A (001)-oriented surface of triclinic Ba$_8$Bi$_2$O$_{11}$ (P$\bar{1}$, #2) was studied in DFT-r2SCAN (remark: on (001), next to Ba and O), where its activation barrier E$_a$ for dissociative adsorption of H$_2$(g) calculated with the r2SCAN functional equals 0.17 eV, its r²SCAN barrier height ΔE‡ for dissociating adsorbed H$_2$ equals 0.25 eV and its E$_{TS}$(H$_2$ dissociation, r²SCAN) equals 0.17 eV.
Within DFT-r2SCAN, a (0001)-oriented surface of rhombohedral Al$_6$C$_3$N$_2$ (R$\bar{3}$m, #166) (remark: on (0001), next to Al and C) is found to have an activation barrier E$_a$ for dissociative adsorption of H$_2$(g) calculated with the r2SCAN functional of 0.83 eV, a r2SCAN dissociative adsorption energy of H$_2$ (adjacent fragments) of 0.35 eV and an E$_{TS}$(H$_2$ dissociation, r²SCAN) of 0.83 eV.